{"formula": "bare 4H-SiC(11-20)", "case": "Cl atom (in BCl2; bonded to B, and to Si of the surface) of reacted BCl3 (split into BCl2 (on C and Si) and Cl (on Si)), coverage 0.93 per nm²", "xc": "PBEsol ΔSCF on r2SCAN+rVV10 geometries", "remark": "not checked against measurements; other products may be lower", "Cl 2p3/2 XPS chemical shift referenced to the Cl atom bonded to B in the free BCl3 molecule [eV]": -0.65}
{"formula": "amorphous Ta2O5 bearing 4.7 OH groups per square nanometer", "case": "Cl atom (in Cl3Ta; bonded to Ta; accepting an H bond from O; one of 3 alike) of the adsorbed product of the step O-H* + O-TaCl4* → (O)2TaCl3* + HCl (earlier: TaCl5 binds at O-H and loses Cl as HCl), adsorbate coverage of 0.79 per nm²", "xc": "HSE06 ΔSCF on r2SCAN+rVV10 geometries", "remark": "not checked against measurements; one small patch, and a learned potential made the glass; the surface is metastable, as it has a lower form; the product may have lower forms", "Cl 2p3/2 CLS relative to gas-phase TaCl5 (Cl bonded to Ta, averaged over 5 atoms) [eV]": -3.40}
{"formula": "hydroxyl-covered (0001) face of alpha-Al2O3 bearing 15.3 bridged OH groups per square nanometre", "case": "Cl atom (in Cl2Ti; bonded to Ti; accepting an H bond from O; one of 2 alike) of the adsorbed product of the step O-H* + O-TiCl3* → (O)2TiCl2* + HCl (earlier: TiCl4 binds at O-H and loses Cl as HCl), adsorbate coverage of 0.73 per nm²", "xc": "HSE06 ΔSCF on r2SCAN+rVV10 geometries", "remark": "not checked against measurements; the product may have lower forms", "Cl 2p3/2 XPS chemical shift referenced to the Cl atom bonded to Ti in the free TiCl4 molecule [eV]": -3.72}
{"formula": "pristine monoclinic ZrO2(-111)", "case": "Cl atom (in C2H6ClSi; bonded to Si, and to Zr of the surface) of reacted SiMe2Cl2 (split into C2H6ClSi (on O and Zr) and Cl (on Zr)), adsorbate coverage of 0.75 per nm²", "xc": "PBEsol ΔSCF on r2SCAN+rVV10 geometries", "remark": "not checked against measurements; other products may be lower", "core-level Cl 2p3/2 binding-energy shift (relative to Cl bonded to Si in gaseous SiMe2Cl2) [eV]": -0.80}
{"formula": "Si(100)-(2×1), with one OH and one H on each dimer, and every OH on the same side of the row", "case": "Cl atom (bonded to Si of the surface) of reacted SnCl4 (split into Cl3Sn (on Si) and Cl (on Si)), coverage 0.85 per nm²", "xc": "r2SCAN ΔSCF on r2SCAN+rVV10 geometries", "remark": "not checked against measurements; the surface is metastable, as it has a lower form; other products may be lower", "Cl 2p3/2 XPS chemical shift referenced to the Cl atom bonded to Sn in the free SnCl4 molecule [eV]": -2.55, "Cl 2p3/2 CLS in the initial-state approximation, relative to Cl bonded to Sn in isolated SnCl4 molecules [eV]": -0.96, "final-state component ΔE_final of the Cl 2p3/2 shift from Cl bonded to Sn in SnCl4 gas [eV]": -1.59}
{"formula": "amorphous HfO2 bearing 6.7 OH groups per square nanometer", "case": "Cl atom (in CH3Cl2Si; bonded to Si; one of 2 alike) of reacted SiMeCl3 (split into CH3Cl2Si (on O) and Cl (on Hf)), adsorbate coverage of 0.84 per nm²", "xc": "r2SCAN ΔSCF on r2SCAN+rVV10 geometries", "remark": "not checked against measurements; one small patch, and a learned potential made the glass; other products may be lower", "core-level Cl 2p3/2 binding-energy shift (relative to Cl bonded to Si in gaseous SiMeCl3) [eV]": -1.42, "initial-state part of the Cl 2p3/2 shift (relative to Cl bonded to Si in gaseous SiMeCl3) [eV]": -0.51, "final-state (screening) part of the Cl 2p3/2 shift (relative to Cl bonded to Si in gaseous SiMeCl3) [eV]": -0.91}
{"formula": "GaN(10-10), with one F on each top Ga and one H on each top N", "case": "Cl atom (in Cl4Hf; bonded to Hf; accepting an H bond from N; one of 3 alike) of reacted HfCl4 (turned into Cl4FHf (with F from the slab, on F and Ga)), adsorbate coverage of 1.01 per nm²", "xc": "HSE06 ΔSCF on r2SCAN+rVV10 geometries", "remark": "not checked against measurements; other products may be lower", "Cl 2p3/2 XPS chemical shift referenced to the Cl atom bonded to Hf in the free HfCl4 molecule [eV]": -1.84}
{"formula": "bare TiN(100)", "case": "Cl atom (bonded to Al, and to Ti of the surface; one of 2 alike) of intact adsorbed AlMeCl2, coverage 0.86 per nm²", "xc": "RPBE ΔSCF on r2SCAN+rVV10 geometries", "remark": "not checked against measurements", "core-level Cl 2p3/2 binding-energy shift (relative to Cl bonded to Al in gaseous AlMeCl2, after adding the adsorbate-free surface's work function) [eV]": -3.14}
{"formula": "clean Co(0001)", "case": "Cl atom (bonded to Mo) of intact adsorbed MoOCl4, adsorbate coverage of 1.19 per nm²", "xc": "r2SCAN ΔSCF on r2SCAN+rVV10 geometries", "remark": "not checked against measurements; at best metastable, as a reacted form is lower; a charge-transfer final state, so the main line may lie higher", "Cl 2p3/2 binding energy shift relative to Cl bonded to Mo in gas-phase MoOCl4 (work function of the adsorbate-free surface added) [eV]": -3.16, "electronic relaxation part of the work-function-corrected chlorine 2p3/2 XPS shift vs. Cl attached to Mo in MoOCl4 vapour (Φ of the adsorbate-free surface added) [eV]": -2.10}
{"formula": "OH-terminated β-Ga2O3(010) with 5.8 terminal and 5.8 bridging hydroxyls per nm²", "case": "Cl atom (in Cl5Si2; bonded to Si; one of 4 alike) of the adsorbed product of the step O-H* + Si2Cl6 → O-Si(SiCl3)Cl2* + HCl (SiCl3 = trichlorosilyl), adsorbate coverage of 0.73 per nm²", "xc": "PBEsol ΔSCF on r2SCAN+rVV10 geometries", "remark": "not checked against measurements; the product may have lower forms", "Cl 2p3/2 XPS chemical shift referenced to the Cl atom bonded to Si in the free Si2Cl6 molecule [eV]": -1.51}
{"formula": "Ge(100)-2×1 surface saturated with H–Ge–Ge–OH dimers, all oriented the same way within a row", "case": "Cl atom (in Cl3Si; bonded to Si; one of 3 alike) of reacted SiHCl3 (split into Cl3HOSi (with OH from the slab, with no bond to the surface) and H (on Ge)), adsorbate coverage of 0.78 per nm²", "xc": "PBEsol ΔSCF on r2SCAN+rVV10 geometries", "remark": "not checked against measurements; other products may be lower", "Cl 2p3/2 XPS chemical shift referenced to the Cl atom bonded to Si in the free SiHCl3 molecule [eV]": -1.60}
{"formula": "bare bixbyite Y2O3(111)", "case": "Cl atom (bonded to 3 Y of the surface) of reacted HCl (split into Cl (on Y) and H (on O)), coverage 0.52 per nm²", "xc": "r2SCAN ΔSCF on r2SCAN+rVV10 geometries", "remark": "not checked against measurements; other products may be lower", "Cl 2p3/2 XPS chemical shift referenced to the Cl atom bonded to H in the free HCl molecule [eV]": -4.01, "Cl 2p3/2 CLS in the initial-state approximation, relative to Cl bonded to H in isolated HCl molecules [eV]": -1.55, "final-state component ΔE_final of the Cl 2p3/2 shift from Cl bonded to H in HCl gas [eV]": -2.46}